Computed values

PBEsol+DMFT predicts that WMoRhPt (Pmmm) has a largest persistent d-electron local moment in the paramagnet of 0.176 μB, a max. instantaneous d moment of 1.751 μB and a m*/m_band of 1.101.

PBEsol+DMFT gives WRu5 (P-62m) a largest persistent d-electron local moment in the paramagnet of 0.090 μB, a max. instantaneous d moment of 1.567 μB and a m*/m_band of 1.154.

PBEsol+DMFT predicts that Ni2PdSi2 (P4/mbm, No. 127) has a largest persistent d-electron local moment in the paramagnet of 0.000 μB, a max. instantaneous d moment of 0.941 μB and a m*/m_band of 1.079.

PBEsol+DMFT gives Zr2VZn (P4/mmm, No. 123) a largest persistent d-electron local moment in the paramagnet of 1.601 μB, a max. instantaneous d moment of 2.378 μB and a m*/m_band of 2.436.

PBEsol+DMFT predicts that ZrTiPt2Si2 (P-4m2) (-1.6% biaxial strain in the (100) plane) has a largest persistent d-electron local moment in the paramagnet of 0.000 μB and a max. instantaneous d moment of 1.567 μB.

PBEsol+DMFT gives Zr6Cr3Ir2Au (Cmmm, No. 65) a largest persistent d-electron local moment in the paramagnet of 1.415 μB, a max. instantaneous d moment of 2.423 μB and a m*/m_band of 1.717.

PBEsol+DMFT predicts that ScNbSi (P4/nmm) has a largest persistent d-electron local moment in the paramagnet of 0.104 μB, a max. instantaneous d moment of 1.721 μB and a m*/m_band of 1.034.

PBEsol+DMFT gives ZrTiAg2Cu2In2 (P-4m2) (on the lattice of ZrTiPd2Cu2In2) a largest persistent d-electron local moment in the paramagnet of 0.279 μB, a max. instantaneous d moment of 1.703 μB and a m*/m_band of 1.159.

PBEsol+DMFT predicts that θ-MnN (I4/mmm) (+0.8% biaxial strain in the (001) plane) has a largest persistent d-electron local moment in the paramagnet of 3.739 μB and a max. instantaneous d moment of 3.910 μB.

PBEsol+DMFT predicts that Mo4Ag (I4/m, No. 87) has a largest persistent d-electron local moment in the paramagnet of 0.117 μB, a max. instantaneous d moment of 1.762 μB and a m*/m_band of 1.114.

PBEsol+DMFT predicts that ordered InTa0.5Nb0.5O4 (P2, No. 3) has a largest persistent d-electron local moment in the paramagnet of 0.025 μB and a max. instantaneous d moment of 1.355 μB.

PBEsol+DMFT gives TiMoSSe3 (P3m1) (+0.8% biaxial strain in the (0001) plane) a largest persistent d-electron local moment in the paramagnet of 0.061 μB, a max. instantaneous d moment of 1.768 μB and a m*/m_band of 1.111.